Simulation summary

Calculations on Mg3HgS4 (space group Cmmm, orthorhombic) with r2SCAN meta-GGA yield a ΔHf of -1.2 eV atom⁻¹.
Calculations on AuSbSn (space group P4/nmm) with DFT (PBEsol) yield a ΔHf of 0.0 eV atom⁻¹.